Simulation summary

## InGaZnO4 (amorphous, quench rate = 3 K/ps), O atom (of a hydroxyl; neighbours In at 2.19 Å (which has 6 O), In at 2.21 Å (6 O), In at 2.26 Å (6 O); H at 1.021 Å; 1.02 Å from the defect) at interstitial H (charge +1; as a hydroxyl; nearest metals Ga at 2.5 Å, Ga at 2.6 Å, In at 2.6 Å, In at 2.7 Å and In at 2.7 Å)
LAK ΔSCF on r²SCAN geometries results
remark: a learned potential made the glass; without the cell's charged background, about 0.2 eV higher per unit of positive charge
O 1s chemical shift in binding energy, referenced to the average of all O sites in the defect-free film: 0.85 eV